DFT results

1. La6AlInC2 [No. 225]: HSE06 hybrid DFT mean atomic volume 28.8 Å³ per atom
2. InAl2P2Bi [No. 119]: DFT-LDA mean atomic volume 25.1 Å³ per atom
3. Hf2N2Te [Immm]: HSE06 hybrid DFT mean atomic volume 18.9 Å³ per atom
4. Sr2CdTeO6 [Fm-3m]: DFT (PBEsol) mean atomic volume 13.9 Å³ per atom